Computed values

* O6 Sr2 Ta1 Y1 (P21/c): r2SCAN meta-GGA bulk modulus 150 GPa
* Ba1 Mn1 Nd2 S5 (I4/mcm): r2SCAN meta-GGA bulk modulus 63 GPa
* Hf4 Se1 (I-42d): r2SCAN meta-GGA bulk modulus 121 GPa
* Sc3 Se1 (Pnma): r2SCAN meta-GGA bulk modulus 68 GPa